Crystal & Space group & Case & Method & Remark & Result \\
\hline
TiW$_{2}$C$_{2}$Si & Cm, no. 8 & - & SevenNet-l3i5 (machine-learned potential) & doubtful: it relaxed to a cell whose proportions differ from the given one's by over 8% & bulk modulus 227 GPa \\
HgLuOS & Cmme, no. 67 & - & GGA-PBEsol & - & density of states within about 0.2 eV of the Fermi level 0.640 states/eV per atom \\
CdNbCu4 & F-43m & - & vdW-DF-cx & - & energy of formation 0.11 eV per atom \\
ordered TlGaSe$_{1.5}$Te$_{0.5}$ & R3m, no. 160 & (0001) biaxial strain, ε = +2.4% & LDA & - & volume 28.6 Å³ per atom \\
GaCuAu$_{4}$ & Cmmm, no. 65 & - & GGA-PBEsol & - & energy of formation -0.10 eV per atom \\
KFr$_{2}$IBr$_{2}$ & C2/m, no. 12 & - & mBEEF & - & mean electron mass 0.39 electron masses \\
Rh$_{2}$IrW & Cmcm, no. 63 & - & GGA-PBEsol & - & density of states within about 0.4 eV of the Fermi level 0.669 states/eV per atom; shear modulus (Hill average) 176.7 GPa; Young's modulus (Hill average) 452.5 GPa; highest zone-centre vibration of the computed cell 243.2 cm⁻¹; energy of mixing from WIr3 and WRh3 in the P63/mmc structure -6.568 meV/atom; Poisson's ratio (Hill average) 0.280 \\
VPtTe$_{3}$S & P3m1, no. 156 & - & r2SCAN+SOC & - & computed band gap 0.00 eV \\
AlGa$_{4}$TlP$_{6}$ & P3m1, no. 156 & - & GGA-PBEsol & doubtful & mean electronic relative permittivity 11.27; long-wavelength refractive index (mean over directions) 3.358 \\
TaNb$_{2}$MoC$_{4}$ & Pmmm, no. 47 & - & r²SCAN & - & density of states within about 0.2 eV of the Fermi level 0.400 states/eV per atom \\
ordered Sn$_{0.5}$Ge$_{2.5}$C & Cmm2, no. 35 & - & LAK & doubtful: it includes the strain energy of another functional's geometry & energy of formation 0.65 eV per atom \\
Pb2ZnO2Br2 & C2/m & - & r2SCAN+rVV10 & without LO-TO splitting & top optical phonon 564 cm⁻¹ \\